r2SCAN+rVV10 run on CsBiGeS4 (P21/c), (100) surface, ending in BiS2 over S, from the bulk band edges finished: electron affinity = 3.59 eV
r2SCAN+rVV10 run on SrLiSb (Pnma, no. 62), (1 0 0) face, outermost layer a half-occupied layer of Sr, subsurface Li, Sb, Sb, Li, 2 Sr and Li, from the bulk band edges (remark: The ionisation energy lies outside the usual range, so it may be wrong) finished: electron affinity = 0.76 eV
r²SCAN run on Zn4RhSc (F-43m, no. 216), (1 1 1) face, outermost layer 3 Zn, subsurface Rh, from the bulk band edges finished: electron affinity = 3.58 eV
HSE run on beta-NbON, (1 1 -1) face, outermost layer O, subsurface N, from the bulk band edges finished: electron affinity = 4.49 eV
r²SCAN run on Zn2CaSrF8 (I-4, no. 82), (1 1 2) face, outermost layer F, subsurface F and F, from the bulk band edges finished: electron affinity = 3.07 eV
r2SCAN+rVV10 run on SbF5 (C2/c, no. 15), (1 1 0) face, outermost layer F, subsurface F, F, F and F, from the bulk band edges finished: electron affinity = 6.11 eV
HSE run on Cd4Te3S (Pmm2, no. 25), (0 0 1) face, outermost layer a half-occupied layer of Cd, subsurface TeS, from the bulk band edges finished: electron affinity = 4.17 eV
r²SCAN run on Ba2Sc2O5 (Pbam), (010) surface, ending in O over BaSc, from the bulk band edges finished: electron affinity = 0.79 eV
r²SCAN run on Cd4OS3 (Pmn2_1, no. 31), (0 1 0) face, outermost layer Cd2S2, subsurface CdO, from the bulk band edges finished: electron affinity = 5.27 eV
HSE run on MoLa3N5 (I4/mcm, no. 140), (1 0 0) face, outermost layer La, subsurface 2 N, from the bulk band edges finished: electron affinity = 0.62 eV
HSE run on SrTiP2O8 (C2/m, no. 12), (1 0 0) face, outermost layer O, subsurface O, from the bulk band edges finished: electron affinity = 6.22 eV
HSE run on Ru3LuO9 (P2_1/m, no. 11), (0 1 0) face, outermost layer 0.5 O (out of LuO3), subsurface 2 O, from the bulk band edges finished: electron affinity = 5.42 eV
r²SCAN run on SnSr2S5 (P2_12_12, no. 18), (0 4 1) face, outermost layer 2 S (out of SnS5), subsurface Sr4S3, 2 S, SnS3 (out of SnS5) and Sn, from the bulk band edges finished: electron affinity = 4.20 eV
HSE run on MoBaOF4 (Pbcm, no. 57), (0 1 0) face, outermost layer 3 F, subsurface Ba, from the bulk band edges finished: electron affinity = 3.20 eV
r2SCAN+rVV10 run on AgInTe2 (I-42d), (001) surface, ending in half a plane of Te over AgIn, from the bulk band edges finished: electron affinity = 4.09 eV
r²SCAN run on TiZrCa2N4 (P2/m, no. 10), (3 1 -1) face, outermost layer TiZrCa2N4, subsurface TiZrCa2N4, from the bulk band edges finished: electron affinity = 2.41 eV
r²SCAN run on La2Fe2S5 (Cmc21), (010) surface, ending in FeS2 over S, from the bulk band edges finished: electron affinity = 4.56 eV
r2SCAN+rVV10 run on CaSrSeS (R3m, no. 160), (21-34) face, outermost layer CaSrSeS, subsurface CaSrSeS, from the bulk band edges finished: electron affinity = 2.27 eV
HSE run on BiAgSrSe3 (P2_1/m, no. 11), (0 0 1) face, outermost layer Se, subsurface BiSe, from the bulk band edges finished: electron affinity = 4.24 eV
r²SCAN run on SmSeO3Cl (Pnma, no. 62), (0 0 1) face, outermost layer OCl, subsurface Se, from the bulk band edges (remark: 4f levels left out) finished: electron affinity = 2.62 eV
r²SCAN run on rhombohedral BaBiO3 (R-3), (0001) surface, ending in half a plane of Bi over BaO3, from the bulk band edges finished: electron affinity = 3.33 eV
HSE run on MgRbCl3 (P6_3/mmc, no. 194), (10-11) face, outermost layer Cl (out of RbCl), subsurface Mg, 2 Cl, Mg, RbCl3, Mg, 2 Cl, Mg, RbCl and RbCl3, from the bulk band edges finished: electron affinity = 1.64 eV
r2SCAN+rVV10 run on CdMgTe2 (P-4m2, no. 115), (1 1 2) face, outermost layer CdMgTe2, subsurface CdMgTe2, from the bulk band edges finished: electron affinity = 3.81 eV
HSE run on BaVO2(AsO4) (P21/c), (001) surface, ending in O over BaV, from the bulk band edges finished: electron affinity = 4.02 eV